compound & symmetry & case & observed & method & result \\
\hline
Mn2PtNi5 & P4/mmm & - & - & GGA-PBEsol & lattice parameter a 3.591 Å; lattice constant c 7.111 Å; mass density 10.84 g/cm³; average nearest-neighbor distance 2.492 Å; shortest bond length from Pt to its first coordination sphere 2.539 Å; first-shell Pt bond distance (max.) 2.579 Å \\
La2ScTiO6 & P4/mmm & - & - & GGA-PBE & lattice parameter a 4.021 Å; lattice constant c 8.025 Å; mass density 5.971 g/cm³; average nearest-neighbor distance 2.156 Å; shortest bond length from O to its first coordination sphere 1.948 Å; first-shell O bond distance (max.) 2.064 Å \\
MoSTe & P3m1 & (0001)-plane biaxial strain: +0.8% & - & PBE+D3(BJ) & lattice parameter a 3.346 Å; lattice constant c 25.64 Å; mass density 6.828 g/cm³; average nearest-neighbor distance 2.544 Å; shortest bond length from Mo to its first coordination sphere 2.420 Å; first-shell Mo bond distance (max.) 2.716 Å \\
orthorhombic CaTiO3 & Pnma & -1% uniaxial strain along [001] & CaTiO3 (perovskite, Pnma): a = 3.84 Å (on the paper's own axes); unstrained CaTiO3 (Pnma): density = 4.1 g/cm³ (293 K) & GGA-PBEsol & lattice parameter a 5.450 Å; unit-cell parameter b 7.601 Å; lattice constant c 5.277 Å; mass density 4.130 g/cm³; average nearest-neighbor distance 2.018 Å; shortest bond length from Ca to its first coordination sphere 2.310 Å \\